Simulation summary

DFT-r2SCAN predicts that the (011) facet of Mn2FeAl [Imm2] (Mn termination above Mn and Fe) has a vacuum work function of 3.66 eV.

DFT-r2SCAN predicts that the (001) facet of Y2NiRu [P4/mmm] (Ni termination above Y) has a vacuum work function of 4.14 eV.

DFT-r2SCAN predicts that the (101) facet of Sc6Ga2CO [P4/mmm] (ScO (out of Sc2O) termination above ScGa) has a vacuum work function of 2.97 eV.

DFT-r2SCAN gives the (100) facet of Mg2Pt [I4/mcm] (Pt termination above Mg) a vacuum work function of 4.46 eV.